Crystal, Symmetry, Case, Method, Remark, Seebeck coefficient at 600 K by DMFT [μV/K]
MnNi8, I4/mmm, "double counting: fixed, bands: r2scan, kelvin: 600", "r2SCAN+DMFT at 600 K with a fixed double counting, paramagnetic, with an assumed rate for phonons", sensitive to the assumed scattering, -9
tetragonal Pd9Mn2Sc, "P4/mmm, No. 123", -, "r2SCAN+DMFT at 600 K with a fixed double counting, paramagnetic, with an assumed rate for phonons", sensitive to the assumed scattering, 13